DFT results

Task: estimate the transition-state theory on rev-vdW-DF2//r2SCAN+rVV10 result for the reaction O-Si(OEt)3* + O3 → O-Si(OEt)2(OCHMe-OOOH)* (oxidant's insertion; following O-H* + Si(OEt)4 → O-Si(OEt)3* + EtOH; the grafted Si is bonded to one O of the surface) on hydroxylated (101) surface of α-cristobalite SiO2, 4.9 OH nm⁻², all single silanols (1.63 nm² cell) (remark: not checked against measurements; one determinant describes ozone poorly).
Answer: log10 of the rate constant in s⁻¹ from the adsorbed state at 300 °C 8.2 and log10 of the rate constant in s⁻¹ from the adsorbed state at 400 °C 8.7